Computed values

Pb3Zn2HgTe6 [C2/m]
functional: HSEsol
electronic DOS in a window of about ±0.4 eV centered on the Fermi energy: 0.148 states/eV per atom

Fe3Al2Pb [P-6m2]
functional: PBEsol+DMFT
largest lasting magnetic moment of any d shell in the paramagnetic regime: 1.551 Bohr magnetons
largest unscreened (instantaneous) d-shell local moment: 2.187 Bohr magnetons
quasiparticle mass renormalization: 4.134

MgHfNiZn [F-43m]
functional: HSE06
C44: 70.67 GPa
Voigt-Reuss-Hill Poisson ratio ν_VRH: 0.291
longitudinal sound speed in the polycrystalline material: 4.606 km/s
polycrystalline shear wave velocity: 2.500 km/s
Debye characteristic temperature from elastic data: 329.9 K

Ir2CuZn3 [Cmmm]
functional: LDA
electronic DOS in a window of about ±0.2 eV centered on the Fermi energy: 0.196 states/eV per atom

CaYCdAg [F-43m]
functional: r2SCAN
atomic volume: 25.4 Å^3/atom

HfZrTiTe5S [P1]
functional: optB86b-vdW
remark: doubtful: it includes the strain energy of another functional's geometry
ΔH_mix relative to HfZrTiS6 (R3) and HfZrTiTe6 (R3): 8.463 meV atom⁻¹

WAlO4 [Cmmm], +2% biaxial strain in the (001) plane, other dimensions held
functional: r2SCAN+SOC
electronic DOS in a window of about ±0.2 eV centered on the Fermi energy: 0.183 states/eV per atom

In2BiSbSe4 [P2/m]
functional: PET-OMAD-S (machine-learned potential)
wavenumber of the lowest-lying optical phonon at the Brillouin zone centre (negative if imaginary): 41.01 cm⁻¹

Zn4SnS3Se2 [Imm2]
functional: PBEsol
volumetric mass density: 5.793 g/cc
mean nearest-neighbor separation: 2.565 Å
unit-cell parameter a: 3.714 Å
b-axis lattice constant: 5.266 Å
c-axis lattice parameter: 18.59 Å
avg. NN distance at the Zn site (6 neighbors): 2.610 Å

zirconium monogermanide [Fm-3m]
functional: PET-OMAD-S (machine-learned potential)
compression modulus: 115 GPa

Mg2Sc2Ag3Zn [P-4m2]
functional: PBEsol
remark: without LO-TO splitting
highest Γ-point phonon frequency: 251 cm⁻¹

RbSiH2 [C2], +2% biaxial strain in the (100) plane
functional: r2SCAN+D3(BJ)-ATM
wavenumber of the lowest-lying optical phonon at the Brillouin zone centre (negative if imaginary): 57.11 cm⁻¹
mean high-frequency relative permittivity: 3.198
mean long-wavelength refractive index: 1.788